{"compound": "W substituting for Ir at the Σ5 (310)[001] symmetric tilt grain boundary in CsCl-type IrAl", "system": "substituting on the most open Ir site, one solute atom per 0.85 nm²", "method": "r²SCAN", "remark": "not checked against measurements", "solute binding energy relative to a substitutional site in bulk IrAl, negative if bound [eV]": -0.42}
{"compound": "Cl replacing Ir at the coincidence interface of IrAl(110) with O-terminated α-quartz SiO2(0001)", "system": "areal solute density 1/1.27 nm⁻², commensurate 10:6 surface cells, θ = 0°, ε(SiO2) = 1.4%, -0.6%", "method": "GGA-PBEsol", "remark": "not checked against measurements; an idealized interface, with no sites tried inside the SiO2; the partner has distorted; the solute relaxes over 1 Å off that site", "E_seg at the most stable segregation site, relative to a substitutional site in bulk IrAl (negative if bound) [eV]": -4.91}